Calculated properties

When v_Si–Fᵢ in 4H-carborundum (most stable geometry for each charge state) is calculated with DD-r2SCAN (remark: the spin is unsure; its two charges lie on unlike sites or axes; not checked against measurements), the double acceptor level (−2/−1) above Ev is 2.75 eV, the pressure coefficient of ε(-1/-2) − EV is 11 meV/GPa and the pressure coefficient of the depth of the (-1/-2) charge transition level below the conduction band edge is -8 meV/GPa.